{"formula": "tetragonal KLaRu2O6", "sg": "P4/mmm, no. 123", "case": "[100], [001] shear strain component = +6.75%", "xc": "GGA-PBE", "density of states within about 0.2 eV of the Fermi level [states/eV per atom]": 0.705, "energy relative to the unstrained cell [meV/atom]": 12.05, "shear stress [GPa]": 4.629}